{"formula": "Li3SmSb2", "sg": "P-3m1", "case": "Sm on Li's site, site 1a at 0 0 0, in the growth that favours it most", "xc": "r2SCAN with HSE06 band edges", "remark": "further charges may be stable", "formation energy with Fermi level in mid gap [eV]": 0.59}
{"formula": "PdTiO4", "sg": "I41md, No. 109", "case": "carbon on the oxygen site, 8b (0, 0.31, 0.99), μi set by the competing phases the host would decompose into", "xc": "r2SCAN with HSE06 band edges", "remark": "further charges may be stable", "formation energy with Fermi level in mid gap [eV]": 8.30}
{"formula": "AgAl3As2Se2", "sg": "P-4m2, No. 115", "case": "oxygen on the arsenic site, under the most favorable growth conditions for the defect", "xc": "r2SCAN with HSE06 band edges", "formation energy with Fermi level in mid gap [eV]": 3.06}
{"formula": "MgSn2O3", "sg": "Pnma, No. 62", "case": "interstitial hydrogen atom, under the most favorable growth conditions for the defect", "xc": "r2SCAN with HSE06 band edges", "formation energy with Fermi level in mid gap [eV]": 1.39}
{"formula": "Cu2GaAlO4", "sg": "P-3m1, No. 164", "case": "vacant gallium site, under the most favorable growth conditions for the defect", "xc": "r2SCAN with HSE06 band edges", "remark": "further charges may be stable", "formation energy with Fermi level in mid gap [eV]": 2.75}
{"formula": "Mg3HgTe4", "sg": "P-43m", "case": "Li on Hg's site, in the growth that favours it most", "xc": "r2SCAN+rVV10 with HSE06 band edges", "remark": "further charges may be stable", "formation energy with Fermi level in mid gap [eV]": 0.41}
{"formula": "InBr3", "sg": "R-3, No. 148", "case": "magnesium on the indium site, under the most favorable growth conditions for the defect", "xc": "r2SCAN+rVV10 with HSE06 band edges", "remark": "further charges may be stable", "formation energy with Fermi level in mid gap [eV]": 1.08}
{"formula": "antifluorite Mg2Ge", "sg": "Fm-3m", "case": "Li on Mg's site, in the growth that favours it most", "xc": "r2SCAN with HSE06 band edges", "formation energy with Fermi level in mid gap [eV]": 0.06}
{"formula": "Cd3Te2Se", "sg": "Cc", "case": "F on Te's site, site 4a at 0.38 0.25 0.64, in the growth that favours it most", "xc": "r2SCAN+rVV10 with HSE06 band edges", "formation energy with Fermi level in mid gap [eV]": 1.12}
{"formula": "Mg2AsN3", "sg": "Cmc21, No. 36", "case": "nitrogen-on-arsenic antisite, host decomposition products as atomic reservoirs", "xc": "r2SCAN with HSE06 band edges", "formation energy with Fermi level in mid gap [eV]": 5.67}
{"formula": "Ba2LaTaO6", "sg": "P21/c, No. 14", "case": "fluorine on the oxygen site, Wyckoff 4e, fractional coordinates (0.2, 0.0, 0.27), defect formation energy minimized over allowed chemical potentials", "xc": "r2SCAN with HSE06 band edges", "remark": "further charges may be stable", "formation energy with Fermi level in mid gap [eV]": -0.85}
{"formula": "fergusonite YNbO4", "case": "chlorine on the oxygen site, Wyckoff position 8f (0.16, 0.29, 0.66), at the chemical potential limit most favorable to the defect", "xc": "r2SCAN with HSE06 band edges", "remark": "further charges may be stable", "formation energy with Fermi level in mid gap [eV]": 1.26}
{"formula": "GeSb4S7", "sg": "P21/m, No. 11", "case": "sulfur-on-germanium antisite, under the most favorable growth conditions for the defect", "xc": "r2SCAN+rVV10 with HSE06 band edges", "remark": "further charges may be stable", "formation energy with Fermi level in mid gap [eV]": 1.58}
{"formula": "trirutile MgTa2O6", "case": "magnesium self-interstitial, under the most favorable growth conditions for the defect", "xc": "r2SCAN with HSE06 band edges", "remark": "further charges may be stable", "formation energy with Fermi level in mid gap [eV]": -1.33}
{"formula": "Ga4SnSb2Se", "sg": "I-42m, No. 121", "case": "silicon on the gallium site, under the most favorable growth conditions for the defect", "xc": "r2SCAN+rVV10 with HSE06 band edges", "remark": "further charges may be stable", "formation energy with Fermi level in mid gap [eV]": 1.06}
{"formula": "Hg2GeSiAs4", "sg": "I-4, No. 82", "case": "germanium-on-mercury antisite, lattice site 2a (0 0 0), growth environment most favourable for its incorporation", "xc": "r2SCAN+rVV10 with HSE06 band edges", "remark": "further charges may be stable", "formation energy with Fermi level in mid gap [eV]": 0.40}
{"formula": "Mg3Sb2", "sg": "P-3m1", "case": "Sb vacancy, in the growth that favours it most", "xc": "r2SCAN+rVV10 with HSE06 band edges", "remark": "further charges may be stable", "formation energy with Fermi level in mid gap [eV]": 1.30}
{"formula": "SrGaAlS4", "sg": "P4/nbm, No. 125", "case": "gallium-on-strontium antisite, under the most favorable growth conditions for the defect", "xc": "r2SCAN with HSE06 band edges", "remark": "further charges may be stable", "formation energy with Fermi level in mid gap [eV]": 1.47}
{"formula": "aktashite (Cu6Hg3As4S12)", "case": "copper-on-arsenic antisite, 9b (0.17 0.12 0.99), allowed μi giving the lowest defect E_form", "xc": "r2SCAN with HSE06 band edges", "remark": "further charges may be stable", "formation energy with Fermi level in mid gap [eV]": 0.65}
{"formula": "AgPO3", "sg": "P21/c, No. 14", "case": "interstitial copper atom, under the most favorable growth conditions for the defect", "xc": "r2SCAN with HSE06 band edges", "remark": "further charges may be stable", "formation energy with Fermi level in mid gap [eV]": 1.63}
{"formula": "double perovskite Ba2ScTaO6", "sg": "Fm-3m", "case": "O vacancy, in the growth that favours it most", "xc": "r2SCAN with HSE06 band edges", "remark": "further charges may be stable", "formation energy with Fermi level in mid gap [eV]": -1.31}
{"formula": "ordered CdTe0.75S0.25", "sg": "Pmm2, No. 25", "case": "vacant cadmium site, 1b (0 0.5 0.06), allowed μi giving the lowest defect E_form", "xc": "r2SCAN+rVV10 with HSE06 band edges", "formation energy with Fermi level in mid gap [eV]": 1.34}
{"formula": "CdSiAsP", "sg": "I212121", "case": "As on Si's site, in the growth that favours it most", "xc": "r2SCAN with HSE06 band edges", "formation energy with Fermi level in mid gap [eV]": 1.14}
{"formula": "Ag3Cu3P2S8", "sg": "P1, No. 1", "case": "vacant copper site, lattice site 1a (0.49 0.86 0.75), growth environment most favourable for its incorporation", "xc": "r2SCAN with HSE06 band edges", "formation energy with Fermi level in mid gap [eV]": -0.63}